Task: estimate the r2SCAN ΔSCF on r2SCAN+rVV10 geometries result for a surface Pd atom (bonded to 9 Pd, and to Zn of the adsorbate; level with the adsorbate-free surface's top heavy atom; one of 3 alike) beside the adsorbed product of the step ZnEt2 → ZnEt* + Et* on clean (111) surface of palladium (coverage 0.95 per nm²) (remark: its lab check passed, but had no case like this; the product may have lower forms).
Answer: Pd 3d5/2 binding energy (referenced to the Fermi level, calibrated to one measured line) 335.12 eV, Pd 3d5/2 CLS relative to the substrate component 0.04 eV, Pd 3d5/2 core-level shift excluding final-state screening, relative to the same line of the substrate -0.27 eV and Pd 3d5/2 core-level shift from the substrate line (final-state part only) 0.31 eV